r2SCAN+rVV10 on rev-vdW-DF2 geometries run on Cs adatom on a free-standing 1H-NbS2 monolayer with a V_S2 column vacancy (top and bottom S of the same column missing) (remark: not checked against measurements; noisy, as this method makes the sheet falsely magnetic) finished: through-sheet diffusion barrier from where the atom lands = 4.91 eV
HSE06+rVV10 on r2SCAN+rVV10 geometries run on 1H-MoTe2 monolayer, free-standing, with one top-side Te point vacancy and one Cd atom (remark: not checked against measurements; assumes that the spin changes freely) finished: crossing barrier from the upper face to the lower face, with the landed adatom as initial state = 3.33 eV, penetration barrier from below, relative to the landing site = 1.69 eV